Computed values

crystal & symmetry & method & result \\
\hline
intermetallic Ni$_{2}$Ir & C2/m & r2SCAN meta-GGA & density of electronic states at ε$_{F}$ 1.16 per eV per atom \\
CeNdO$_{2}$Cl$_{2}$ & P4mm & r²SCAN+U & cell volume per atom 18.9 A^3/atom \\
HfTiN$_{2}$ (hafnium titanium nitride) & P6$_{3}$/mmc & r2SCAN meta-GGA & nearest-neighbour Hf–N distance 2.19 Å; nearest-neighbour Ti–N distance 2.21 Å \\
Ni5InAl4 & P4/mmm & r2SCAN meta-GGA & shear modulus G 71.2 GPa; Young's modulus 187 GPa; Poisson's ratio (μ) 0.31; density 6.91 g cm⁻³; hydrostatic bulk modulus 166 GPa; universal anisotropy index (5G_V/G$_{R}$ + K$_{V}$/K$_{R}$ − 6) 1.6 \\
K$_{2}$U$_{3}$O$_{8}$(TeO$_{3}$)$_{2}$ & P$\bar{1}$ & r2SCAN meta-GGA & incompressibility 34 GPa \\
Cs$_{2}$ThPo$_{3}$ & C2/m & r²SCAN+rVV10 & cell volume per atom 47.6 A^3/atom \\
intermetallic La$_{2}$ScPd$_{4}$Sn$_{3}$ & P$\bar{4}$m2 & r2SCAN meta-GGA & zz component of the La electric-field-gradient tensor in its principal axis system 5.74 ×10²¹ V/m²; asymmetry parameter of the electric field gradient at La 0.14; magnitude of the La quadrupole coupling constant 28.6 MHz; highest NQR transition frequency for La 6.11 MHz; zz component of the Sc electric-field-gradient tensor in its principal axis system 4.14 ×10²¹ V/m²; asymmetry parameter of the electric field gradient at Sc 0.00 \\
CsCu$_{3}$MnSe$_{4}$ (cesium copper manganese selenide) & P2$_{1}$/m & r2SCAN meta-GGA & plasma energy 1.00 eV; Fermi velocity v$_{F}$ (rms) 1.75 ×10⁵ m/s; ρ·λ 97.2 ×10⁻¹⁶ Ω m²; plasma frequency along the direction where it is lowest 0.60 eV; Drude plasma energy (maximum over directions) 1.33 eV; ρλ product along the best axis 61.5 ×10⁻¹⁶ Ω m² \\
La$_{2}$Cu$_{4}$AgGe$_{3}$ (lanthanum copper silver germanide) & P$\bar{4}$m2 & r2SCAN meta-GGA & mean Bader atomic volume of lanthanum 21.7 Å3; mean Bader atomic volume of copper 15.0 Å3; mean Bader atomic volume of silver 19.3 Å3; mean Bader atomic volume of germanium 20.4 Å3 \\
Tm$_{2}$MgSe$_{4}$ (thulium magnesium selenide) & Fd$\bar{3}$m & r²SCAN+rVV10 & zz component of the Mg electric-field-gradient tensor in its principal axis system 0.00 ×10²¹ V/m²; zz component of the Se electric-field-gradient tensor in its principal axis system 6.20 ×10²¹ V/m²; asymmetry parameter of the electric field gradient at Se 0.00 \\
Be$_{2}$AmSi$_{2}$O$_{7}$ & Pmn2$_{1}$ & r2SCAN meta-GGA & J$_{s}$ 0.64 T \\
CaAu$_{2}$S$_{2}$ (calcium gold sulfide) & I4$_{1}$/amd & r²SCAN + SOC & VB spin splitting 0.00 meV; k-linear spin-splitting coefficient of the valence band 0.00 eV Å; CB spin splitting 0.00 meV; spin-splitting strength α in the conduction band 0.00 eV Å \\